SnPtS2Se2, 2D form, uniaxial strain of +1% in the sheet plane, transverse to the shortest primitive vector by DFT (PBEsol) → electron effective mass 0.46 m_e
GeSi9 in R3m, -0.75% (0001) biaxial strain by GFN1-xTB (tight binding) → volume 22.0 Å³/atom
AgAu2 in Immm, -4.5% (001) biaxial strain by DFT (PBEsol) → lowest optical phonon at the zone centre (negative if imaginary) 73.47 cm⁻¹
Mg5Zn2O7 in C2/m, uniaxial [010] strain of +4.5% by r2SCAN+D4 → hole mass (harmonic mean over directions) 2.124 m_e
PbMgO2, 2D form by DFT (PBE) → computed smallest direct gap 2.536 eV
SrLaCuO4 in Cmcm by DFT (r2SCAN) → density of states within about 0.4 eV of the Fermi level 0.246 states/eV per atom, energy relative to the I4mm order 2.347 meV/atom
Hf3ZrO8 in Amm2, uniaxial [100] strain of +1.6% by r2SCAN+rVV10 → computed band gap 4.86 eV
TlPbI3 in Pm-3m by DFT (PBEsol) → density 5.618 g/cm³, mean distance to the nearest neighbour 3.337 Å, lattice constant a 6.164 Å, mean distance from the Tl site to its 12 nearest neighbours 4.359 Å [measured: TlPbI3 (Cmcm): density = 6.39 g/cm³ (single crystal)]
Hf2ZrTaO8 in Pmm2, -0.5% (001) biaxial strain by MACE-MPA-0 (machine-learned potential) → volume 11.2 Å³/atom
LaGaO3 in Pnma, lattice fixed to that of LaInO3 by DFT (PBE) → mean distance to the nearest neighbour 2.098 Å, mean distance from the Ga site to its 6 nearest neighbours 2.166 Å
Tm2CoGa3 in P63/mmc by DFT (PBE) → volume 17.9 Å³/atom
In2Si2O7 in Fd-3m by DFT (r2SCAN) → computed smallest direct gap 3.161 eV
TaNb2CN2 in C2/m, at 12 GPa by DFT (PBE) → lattice constant a 16.20 Å, lattice constant b 3.100 Å, lattice constant c 5.357 Å, density 10.64 g/cm³, mean distance to the nearest neighbour 2.183 Å, shortest distance from C to its first shell of neighbours 2.168 Å
BaSc2ZrO6 in P4/mmm by DFT (PBEsol) → electron effective mass 0.75 m_e
SrPbHf2O6 in Pmm2 by DFT (PBEsol) → formation energy -2.97 eV/atom
NbCo6Ge3Si3 in P6mm by PW91 → density of states within about 0.4 eV of the Fermi level 0.654 states/eV per atom
zircon (ZrSiO4), +1.5% (100) biaxial strain by DFT (PBE) → computed smallest direct gap 4.835 eV
Fe2CoPd in P4/mmm by DFT (PBEsol) → density of states within about 0.2 eV of the Fermi level 0.730 states/eV per atom, mean Fermi velocity 3.338 10⁵ m/s, spin polarisation near the Fermi level -59.96 %, largest spin moment on one atom 2.794 μB
Li2MgSb in P4/mmm by PBE+D3(BJ) → formation energy -0.47 eV/atom
ScInSi2O7 in C2, at 12 GPa by hybrid DFT (HSE06) → computed band gap 5.81 eV
InGaPAs in Pmm2, +1% biaxial strain in the (100) plane, other dimensions held by DFT (PBE) → energy relative to the unstrained cell 1.974 meV/atom, mean in-plane stress, positive in tension 1.313 GPa
GaAlP2 in Pmc2_1 by DFT (r2SCAN) → hole mass (harmonic mean over directions) 0.369 m_e
Mg2PCl in R3m, +2.4% (0001) biaxial strain, out-of-plane dimension fixed by HSE06@PBE → computed band gap 1.04 eV
GeMg2Se3 in P-3m1 by RPBE (remark: without LO-TO splitting) → highest zone-center phonon 306 cm-1